r2SCAN meta-GGA gives a Ga atom (bonded to 4 O; 2.29 Å from the defect) at an O vacancy (charge +2; the missing O was bonded to 2 In and 1 Ga; nearest metals In at 2.2 Å, Ga at 2.3 Å, Zn at 2.8 Å and In at 3.3 Å) in InGaZnO4 in a low-density amorphous state at 4.75 g/cm³ (remark: such values missed their lab check; a learned potential made the glass; includes a lasting rearrangement of the glass) a quadrupole coupling C_Q of ⁷¹Ga of 25.5 MHz and a field-gradient asymmetry η of 0.42.